CsKPdO2 (C2/m) was studied in PBEsol (remark: without LO-TO splitting), where its highest zone-center phonon frequency equals 509 cm-1.
WPt2 (I4/mmm) (on the lattice of TaPt2) was studied in r2SCAN (remark: without LO-TO splitting), where its highest zone-center phonon frequency equals 158 cm-1.
Sn7Se2Te5 (C2/m) was studied in PBEsol (remark: without LO-TO splitting), where its highest zone-center phonon frequency equals 132 cm-1.
pyrite-type GeN2 was studied in MACE-MPA-0 (machine-learned potential) (remark: without LO-TO splitting), where its highest zone-center phonon frequency equals 572 cm-1.